First-principles data

Co8NbTa2W (P3m1), neutral vacancy on the cobalt sublattice (VCo) (site 1 of 4), 36-atom simulation cell, with respect to the elemental phases | r2SCAN | ΔEf: 2.20 eV
Al3Ga4Sr2Zn (P-4m2), neutral vacancy on the gallium sublattice (VGa) (site 3 of 3), 30-atom simulation cell, with respect to the elemental phases | HSE06 (remark: doubtful: it includes the strain energy of another functional's geometry) | ΔEf: 1.72 eV
Ni4P2Zr (P42/mnm), neutral vacancy on the zirconium sublattice (VZr), 28-atom simulation cell, with respect to the elemental phases | BEEF-vdW (remark: doubtful: it includes the strain energy of another functional's geometry) | ΔEf: 3.50 eV
NbO6ScSr2 (C2/m), neutral interstitial oxygen (O(i)), 30-atom simulation cell, with respect to the elemental phases | vdW-DF-C09 (remark: doubtful: it includes the strain energy of another functional's geometry) | ΔEf: 0.45 eV